First-principles data

crystal & symmetry & method & remark & result \\
\hline
Al1 Nb8 & I4/mmm & rMS-RPBEl & - & electronic density of states near the Fermi level (within about 0.2 eV) 1.051 states/eV per atom \\
Al2 Cu1 Ir1 & Cmme & PBEsol & - & electronic density of states near the Fermi level (within about 0.2 eV) 0.080 states/eV per atom \\
Ge1 Ir1 Mn1 Mo1 & F-43m & PBEsol & doubtful & electronic density of states near the Fermi level (within about 0.2 eV) 0.331 states/eV per atom; mean Fermi speed 3.425 10⁵ m/s; spin polarisation near the Fermi level 45.25 %; shear modulus (VRH average) 100.3 GPa; isotropic Young's modulus in the Voigt–Reuss–Hill (VRH) scheme 265.1 GPa; single-crystal elastic constant C11 349.5 GPa \\
Co1 Mn5 Ni1 & R3m & r2SCAN & - & electronic density of states near the Fermi level (within about 0.2 eV) 1.345 states/eV per atom \\